DFT results

When neutral silicon on the ruthenium site in GeNiRuSi (space group P2$_{1}$) (32-atom supercell) is calculated with r²SCAN+rVV10, the calculated energy gap between occupied and unoccupied states is 0.000 eV.
When a neutral vacant oxygen site (site 3 of 10) in NbO$_{10}$Ta$_{3}$ (space group Pm) (28-atom host supercell, chemical potentials taken from the elemental phases) is calculated with DFT-r2SCAN (remark: doubtful: it includes the strain energy of another functional's geometry), the energy of formation is 6.21 eV.
We ran DFT-r2SCAN on the (001) AgTa surface (space group P4/nmm) (18.1 Å thick) and found that its average distance from each atom to its closest neighbor is 2.796 Å, its geometric slab thickness excluding atomic radii is 16.64 Å and its minimum interatomic distance is 2.778 Å.
When a (001) surface slab of Cu$_{3}$Ni$_{2}$ (≈13-Å-thick layer, film plane {110} in the underlying cubic frame, outermost Ni exchanged for Pt) is calculated with DFT-PBE, the density of states N(E) averaged over approximately E$_{F}$ ± 0.2 eV is 0.921 states/eV per atom.
When Mg$_{6}$O$_{12}$SeTe (space group R$\bar{3}$) is calculated with MACE-MPA-0+D3(BJ) (machine-learned potential), the Debye temperature from elastic wave velocities is 631.1 K.
When a neutral P-on-As antisite (site 2 of 5) in In6PAs5 (space group P3m1) (36-atom cell, from the pure elements) is calculated with DFT-PBEsol (remark: doubtful: it includes the strain energy of another functional's geometry), the energy of formation is 0.01 eV.
We ran DFT-PBE on CN$_{2}$Nb$_{3}$ (space group P$\bar{6}$m2) and found that its density of states N(E) averaged over approximately E$_{F}$ ± 0.4 eV is 0.384 states/eV per atom.
When the (11$\bar{2}$0) AuBiCuSn surface (space group P3m1) (4.4 Å thick) is calculated with DFT-r2SCAN (remark: doubtful), the work function Φ is 4.37 eV.
We ran PBE0@PBE on the (10$\bar{1}$1) HfLi$_{2}$N$_{2}$ surface (space group P$\bar{3}$m1) (7.5 Å thick) and found that its calculated E$_{g}$ is 2.77 eV.
We ran DFT-PBE on Sn7Ge (space group P-43m) and found that its longitudinal acoustic velocity (polycrystalline average) is 3.522 km/s, its polycrystalline transverse sound velocity is 2.001 km/s and its Debye temperature from elastic wave velocities is 202.3 K.
When a neutral hydrogen interstitial in GeSi$_{2}$ (space group C2/m) (36-atom simulation cell, Si-rich chemical potentials) is calculated with MACE-MPA-0 (machine-learned potential), the energy of formation is 0.89 eV.
When a neutral vacant antimony site in Au$_{3}$La$_{2}$Sb (space group Pmm2) (+1% biaxial strain in the (001) plane of the ordered structure, 24-atom supercell) is calculated with WC, the density of states N(E) averaged over approximately E$_{F}$ ± 0.4 eV is 0.609 states/eV per atom.